K3Li4Ba4Zn4GaF24 in R3m, neutral Zn vacancy
functional: r²SCAN
net moment change per monovacancy (ΔM<sub>vac</sub>): 0.00 Bohr magnetons

TaMoO<sub>4</sub> in Cmmm, neutral molybdenum vacancy (V<sub>Mo</sub>)
functional: r²SCAN+U
net moment change per monovacancy (ΔM<sub>vac</sub>): 0.00 Bohr magnetons